[PBE+D3(BJ)] tetragonal ZnSe (zinc selenide) [P4/nmm], nanosheet, number of layers: 4: cleavage energy = 0.40 J/m2
[LDA] Si2GeN4 [P21/m] (remark: doubtful: it includes the strain energy of another functional's geometry): energy of mixing from Si3N4 and Ge3N4 in the P63/m structure = 3.458 meV/atom